First-principles data

r2SCAN meta-GGA gives the C-for-Si substitution in the near-interface region of the SiO2/4H-SiC(1-100) stack (site coordinated to 4 C in the 4H-SiC layer, at a distance of 2.8 Å from interface 1) (remark: one site in one model; the same calculation in HSE06 missed its lab check) an effective correlation energy U (negative for negative-U behavior), charge state 0 of 3.48 eV.
HSE06 hybrid DFT gives N occupying the oxygen site in underdense a-InGaZnO4 (ρ = 4.75 g cm⁻³) (threefold O site in the pristine host, with Ga at 1.82 Å and In at 2.06 and 2.11 Å) (remark: a learned potential made the glass; not checked against measurements, and a related check on crystals missed; a single hole may be bound too weakly; one site in one model) an effective correlation energy U_eff of 0.52 eV.
TASK predicts that a Ge dangling bond (backed by two Si and one Ge) near the interface of SiO2 on relaxed Si0.75Ge0.25(001) (1.4 Å into the Si0.75Ge0.25 from interface 1) (remark: one site in one model; the same calculation in HSE06 failed its lab check on Si and SiC) has an effective correlation energy U (negative for negative-U behavior), charge state 0 of 0.80 eV.
HSE06 hybrid DFT predicts that molecular O2 trapped interstitially in an amorphous In/Ga/Zn oxide, In:Ga:Zn = 1:2:1 (at a site next to a void, relaxing in charge state 0 to triplet O2 with one O–Zn bond of 2.37 Å and the other O not bonded to any metal) (remark: a learned potential made the glass; not checked against measurements, and a related check on crystals missed; one site in one model; includes a lasting rearrangement of the glass) has an effective correlation energy U_eff of 0.14 eV.
HSE06 (relaxed in HSE06) predicts that oxygen interstitial defect in amorphous In-Ga-Zn oxide of metal composition In:Ga:Zn = 3:2:1 (at a site where it rests at charge 0 as a peroxide ion, with O bonded to Zn at 2.10 Å, In at 2.13 Å, In at 2.37 Å, and O bonded to Ga at 2.08 Å, In at 2.27 Å, In at 2.58 Å) (remark: a learned potential made the glass; not checked against measurements, and a related check on crystals missed; one site in one model) has an effective correlation energy U_eff of -1.10 eV.
HSE06 hybrid DFT gives one N atom replacing one O atom in amorphous In-Ga-Zn oxide (In:Ga:Zn atomic ratio 3:1:1) (at an O site with original In–O bond lengths of 2.09, 2.12 and 2.15 Å) (remark: a learned potential made the glass; not checked against measurements, and a related check on crystals missed; a single hole may be bound too weakly; one site in one model) an effective correlation energy U_eff of 0.68 eV.
TASK gives an O vacancy near the interface of HfO2/SiO2 on Si0.75Ge0.25(001) strained to Si (0.1 Å into the amorphous SiO2 from interface 1, the upper (001) face of Si0.75Ge0.25 against SiO2, at a site bonded to 2 Si) (remark: one site in one model; the same calculation in HSE06 missed its lab check) an effective correlation energy U (negative for negative-U behavior), charge state -1 of -1.97 eV.
HISS predicts that one N atom replacing one O atom in amorphous In-Ga-Zn oxide (In:Ga:Zn atomic ratio 1:1:2) (where the removed O had bonds to Ga (1.92 Å), Zn (1.94 and 2.03 Å) and In (2.20 Å)) (remark: a learned potential made the glass; not checked against measurements, and a related check on crystals missed; a single hole may be bound too weakly; one site in one model) has an effective correlation energy U_eff of 0.05 eV.
HSE06 hybrid DFT gives amorphous indium gallium oxide (In:Ga = 1:1) with self-trapped holes forming a peroxide defect of charge +2 (on atoms within a few Å of an O site at the VBM, initially bonded to Ga (1.91 Å), In (2.04 Å) and In (2.13 Å)) (remark: a learned potential made the glass; not checked against measurements, and a related check on crystals missed; a single hole may be bound too weakly; one site in one model) an effective correlation energy U_eff of -0.27 eV.
HSE06 (relaxed in HSE06) gives O interstitial in amorphous In-Zn-O (In:Zn = 1:1) (site forming a peroxide in charge state 0, one O bonded to Zn (1.96 Å) and In (2.13 Å), the other to Zn (1.92 Å) and In (2.35 Å)) (remark: a learned potential made the glass; not checked against measurements, and a related check on crystals missed; one site in one model; a lower form of another sort isn't counted) an effective correlation energy U_eff of -0.65 eV.
TASK predicts that Si on Hf's site near the interface of amorphous HfO2 on amorphous InGaZnO4 (2.5 Å into the amorphous HfO2 from interface 2, at a site bonded to 6 O) (remark: one site in one model; includes a wider rearrangement of the stack; the same calculation in HSE06 missed its lab check) has an effective correlation energy U (negative for negative-U behavior), charge state +1 of -0.85 eV.
HSE06 hybrid DFT gives self-trapped holes (a peroxide at charge +2) in amorphous In-Ga-Zn oxide (In:Ga:Zn = 1:4:1) (on atoms within a few Å of an O site at the top of the valence band, originally bonded to Ga at 1.82 Å, Ga at 1.91 Å, In at 2.10 Å) (remark: a learned potential made the glass; not checked against measurements, and a related check on crystals missed; a single hole may be bound too weakly; one site in one model; includes a lasting rearrangement of the glass) an effective correlation energy U_eff of -0.97 eV.
TASK predicts that interstitial O near the interfaces of the HfO2/SiO2 stack on Si(110) (0.7 Å into the amorphous SiO2 from interface 3, the second interface of SiO2 with HfO2, bonded to 1 Hf + 1 O at charge 0, bonded to 3 Hf at charge -2) (remark: one site in one model; a lower state of another sort isn't counted; the defect moves or rebonds away from this site; its depth differs with its charge; the same calculation in HSE06 missed its lab check) has an effective correlation energy U (negative for negative-U behavior), charge state -1 of 0.25 eV.
HSE06 hybrid DFT predicts that substitutional N on the O site in amorphous In-Zn-O (In:Zn = 1:5) (mean for 3 sites with 2 indium and 2 zinc next to the oxygen being replaced) (remark: a learned potential made the glass; not checked against measurements, and a related check on crystals missed; a single hole may be bound too weakly) has an effective correlation energy U_eff of -0.19 eV.
DD-PBE0 gives interstitial O2 in amorphous In-Zn-O (In:Zn = 2:1) (at a site beside a void where it rests at charge 0 as a triplet O2 molecule, with O bonded to no metal, and O bonded to Zn at 2.27 Å, Zn at 2.45 Å) (remark: a learned potential made the glass; not checked against measurements, and a related check on crystals missed; one site in one model) an effective correlation energy U_eff of 0.04 eV.
HSE06 hybrid DFT gives a Si vacancy near the interface of HfO2 on Si(001) (1.7 Å into the Si from interface 1, the upper (001) face of Si against HfO2, at a site bonded to 4 Si) (remark: one site in one model; the carrier is trapped on other atoms nearby; not converged with the cell's size; this method missed its lab check) an effective correlation energy U (negative for negative-U behavior), charge state -1 of 0.38 eV.
r2SCAN meta-GGA gives near-interface V_N, Si3N4 on the polar faces of GaN (interface 2: N-polar GaN(000-1) against Si3N4, site 3.3 Å into GaN with 4 Ga neighbours) (remark: one site in one model; the same calculation in HSE06 missed its lab check) an effective correlation energy U (negative for negative-U behavior), charge state +2 of 0.01 eV, an effective correlation energy U (negative for negative-U behavior), charge state +1 of 2.15 eV and an effective correlation energy U (negative for negative-U behavior), charge state 0 of 0.15 eV.
HSE06 hybrid DFT predicts that extra O atom at an interstitial site near the amorphous SiO2/amorphous InGaZnO4 interface (depth 6.2 Å in a-InGaZnO4 from interface 2, coordination: 1 In + 1 O + 1 Zn (q = +2), 2 Ga + 1 In + 1 Zn (q = -2)) (remark: one site in one model; includes a wider rearrangement of the stack; the defect moves or rebonds away from this site; not converged with the cell's size; its depth differs with its charge; this method missed its lab check) has an effective correlation energy U (negative for negative-U behavior), charge state -1 of -0.99 eV.
r2SCAN meta-GGA gives interstitial O2 in amorphous Ga-Zn-O (Ga:Zn = 1:5) (adjacent to a void, where the charge 0 state is a triplet O2 molecule with one O bound to Zn (2.47 Å) and one bound to no metal) (remark: a learned potential made the glass; not checked against measurements, and a related check on crystals missed; one site in one model; includes a lasting rearrangement of the glass) an effective correlation energy U_eff of -0.27 eV.
HSE06 (relaxed in HSE06) gives oxygen interstitial defect in amorphous In-Ga-Zn oxide of metal composition In:Ga:Zn = 1:3:6 (at a site where it rests at charge 0 as a peroxide ion, with O bonded to Zn at 2.04 Å, In at 2.27 Å, Zn at 2.34 Å, and O bonded to Zn at 1.99 Å, Zn at 2.12 Å) (remark: a learned potential made the glass; not checked against measurements, and a related check on crystals missed; one site in one model) an effective correlation energy U_eff of -0.34 eV.
HSE06 (relaxed in HSE06) gives O interstitial in amorphous In-Zn-O (In:Zn = 1:2) (at a site where it rests at charge 0 as a peroxide ion, with O bonded to Zn at 1.95 Å, Zn at 2.30 Å, In at 2.31 Å, and O bonded to Zn at 1.93 Å, Zn at 2.11 Å, Zn at 2.41 Å) (remark: a learned potential made the glass; not checked against measurements, and a related check on crystals missed; one site in one model) an effective correlation energy U_eff of -0.55 eV.
r2SCAN meta-GGA predicts that oxygen interstitial defect in amorphous In-Ga-Zn oxide of metal composition In:Ga:Zn = 4:1:1 (at a site where it rests at charge 0 as a peroxide ion, with O bonded to In at 2.12 Å, Ga at 2.18 Å, and O bonded to Zn at 1.97 Å, In at 2.12 Å) (remark: a learned potential made the glass; not checked against measurements, and a related check on crystals missed; a single hole may be bound too weakly; one site in one model; includes a lasting rearrangement of the glass; a lower form of another sort isn't counted) has an effective correlation energy U_eff of -0.35 eV.
TASK predicts that missing O atom near the interface of amorphous HfO2 with amorphous InGa3Zn2O8 (site in the amorphous HfO2 film, 0.9 Å off interface 2, bonds to 2 hafnium and 1 zinc) (remark: one site in one model; not converged with the cell's size; a lower structure may be missing; the same calculation in HSE06 missed its lab check) has an effective correlation energy U (negative for negative-U behavior), charge state +1 of -0.74 eV.
HSE06 hybrid DFT gives near-interface V_N, SiO2 on the polar faces of GaN (interface 2: N-polar GaN(000-1) against SiO2, site 5.9 Å into GaN with 4 Ga neighbours) (remark: one site in one model; this method missed its lab check) an effective correlation energy U (negative for negative-U behavior), charge state +1 of 2.64 eV and an effective correlation energy U (negative for negative-U behavior), charge state 0 of 0.07 eV.
TASK predicts that interstitial H near the interface of amorphous Al2O3 on β-Ga2O3(-201) (1.1 Å from interface 2 in a-Al2O3, bonded to 1 O for q = +1 and to 1 Ga for q = -1) (remark: one site in one model; the H stays a proton, with its electrons on the stack's own atoms; the same calculation in HSE06 missed its lab check) has an effective correlation energy U (negative for negative-U behavior), charge state 0 of -3.56 eV.
r2SCAN meta-GGA gives near-interface H interstitial in GeO2/Ge(001) (Δz = 6.3 Å into Ge from interface 1, 2 Ge bonded in the +1 state, 1 Ge in the -1 state) (remark: one site in one model; its depth differs with its charge; the same calculation in HSE06 missed its lab check) an effective correlation energy U (negative for negative-U behavior), charge state 0 of -0.25 eV.
r²SCAN+rVV10 predicts that an O vacancy near the interface between amorphous HfO2 and monolayer WS2, HfO2 on top (4-coordinated site (all Hf) in amorphous HfO2, 5.2 Å away from interface 1) (remark: one site in one model; includes a wider rearrangement of the stack; not converged with the cell's size; a lower structure may be missing; the same calculation in HSE06 missed its lab check) has an effective correlation energy U (negative for negative-U behavior), charge state +1 of -1.57 eV.
TASK gives H interstitial (H_i) near the interface, m-ZrO2(001) on a-SiO2 (0.9 Å from interface 1 in a-SiO2, bonded to 1 O for q = +1 and to 1 Si for q = -1) (remark: one site in one model; includes a wider rearrangement of the stack; the H stays a proton, with its electrons on the stack's own atoms; its depth differs with its charge; the same calculation in HSE06 missed its lab check) an effective correlation energy U (negative for negative-U behavior), charge state 0 of -2.85 eV.
TASK gives a near-interface interstitial H atom in the Al2O3-on-GaN(0001) stack (depth 0.6 Å in amorphous Al2O3 from interface 1 (Ga-polar (0001) GaN/a-Al2O3), q = +1: bonded to 1 O, q = -1: bonded to 1 Al) (remark: one site in one model; its depth differs with its charge; the same calculation in HSE06 missed its lab check) an effective correlation energy U (negative for negative-U behavior), charge state 0 of -4.20 eV.
HISS gives a Ge vacancy near the interface of pseudomorphic Si0.5Ge0.5 on Si(001) (4.9 Å into the Si0.5Ge0.5 from interface 1, at a site bonded to 2 Ge + 2 Si) (remark: one site in one model; the same calculation in HSE06 missed its lab check) an effective correlation energy U (negative for negative-U behavior), charge state -1 of 0.28 eV.
HSE06 hybrid DFT gives missing O atom near the interface of amorphous Al2O3 with amorphous InGa3Zn2O8 (2-coordinated site (all Al) in amorphous Al2O3, 1.9 Å away from interface 2) (remark: one site in one model; not converged with the cell's size; a lower structure may be missing; this method missed its lab check) an effective correlation energy U (negative for negative-U behavior), charge state +1 of -1.41 eV.
HSE06 hybrid DFT predicts that amorphous indium zinc oxide (In:Zn = 5:1) with self-trapped holes forming a peroxide defect of charge +2 (on atoms within a few Å of an O site at the top of the valence band, originally bonded to Zn at 1.97 Å, Zn at 1.99 Å, In at 2.11 Å, In at 2.28 Å) (remark: a learned potential made the glass; not checked against measurements, and a related check on crystals missed; a single hole may be bound too weakly; one site in one model) has an effective correlation energy U_eff of -0.66 eV.